LaTiTaO6 (P-31c, #163), (0001) plane strained biaxially by -0.5% by DFT (r2SCAN) => volume 13.5 Å3/atom